Q: What does r²SCAN+rVV10 give for a single magnesium atom on the (110) face of aluminum?
A: The adatom–Al bond length (shortest) at the lowest-barrier diffusion transition state is 2.70 angstrom, the saddle-point height over the outermost atom of the clean surface, lowest-energy hopping path is 1.73 angstrom, the QTAIM (Bader) charge at the saddle point of the lowest-barrier hop is 1.01 e and the adatom spin moment magnitude (Hirshfeld) at the lowest-barrier hopping saddle point is 0.00 μB.